First-principles data

Pd2Si (space group P-62m), (20-21) surface, outer planes as cut: Pd/Si/Pd/Pd2Si at depths of 0.0/0.1/0.4/0.5 Å / r2SCAN+rVV10//rev-vdW-DF2 (remark: not checked against measurements) / specific surface energy (at mid-range chemical potentials): 1.8 J/m^2
unsupported (111) nanosheet comprising 5 cationic layers of m-ZrO2 (P21/c), uncapped, biaxial strain: -3% / one-shot HSE06 on r2SCAN+rVV10 orbitals and geometries (remark: not checked against measurements) / specific surface energy (mean of both faces, relative to the equally strained crystal): 1.1 J/m^2 / energy relative to the unstrained bulk monoclinic (P21/c) phase: 392.8 meV per cation / parent-crystal energy at the film's strain, referenced to the bulk monoclinic P21/c phase at zero strain: 69.9 meV per cation
freestanding Hf0.5Zr0.5O2 membrane with (111) faces and 5 cation layers, derived from the polar oIII polymorph (Pca2_1), polarization along the c axis, alternating Hf/Zr layers, per 45 Å² surface cell: 1 adsorbed H2O per side, 1 H⁺ moved from the positive to the negative side / r2SCAN on r2SCAN+rVV10 geometries (remark: not checked against measurements) / specific surface energy (mean of both faces, relative to the crystal and free H2O at 0 K): 0.8 J/m^2 / excess energy over the bulk monoclinic (P21/c) polymorph and free H2O molecules at 0 K: 274.7 meV per cation / E(parent bulk) − E(monoclinic P21/c bulk): 54.6 meV per cation / reaction energy per cell of the bare film taking up H2O (negative when exothermic): -3.608 eV
unsupported (100) nanosheet comprising 6 cationic layers of m-HfO2 (P21/c), uncapped, biaxial strain: -3% / LDA on r2SCAN+rVV10 geometries (remark: not checked against measurements) / specific surface energy (mean of both faces, relative to the equally strained crystal): 2.1 J/m^2 / energy relative to the unstrained bulk monoclinic (P21/c) phase: 614.6 meV per cation / parent-crystal energy at the film's strain, referenced to the bulk monoclinic P21/c phase at zero strain: 44.4 meV per cation / magnitude of the vacuum potential step across the slab: 0.00 eV
free-standing brookite TiO2 nanosheet with (100) faces and 6 cation layers, top and bottom surfaces each with 1 HF added per 28 Å², Miller indices of the 9.2 × 5.4 × 5.1 Å cell / r2SCAN on r2SCAN+rVV10 geometries (remark: not checked against measurements) / specific surface energy (mean of both faces, relative to the crystal and free HF at 0 K): 0.2 J/m^2 / adsorption energy per HF relative to the bare film (negative if favorable): -1.673 eV
VAl3 (space group I4/mmm), (211) surface, outer planes as cut: V/Al/Al/Al at depths of 0.0/0.4/0.8/1.2 Å, axes: 3.8 × 3.8 × 8.3 Å / optB88-vdW//rev-vdW-DF2 (remark: not checked against measurements) / specific surface energy (at mid-range chemical potentials): 2.3 J/m^2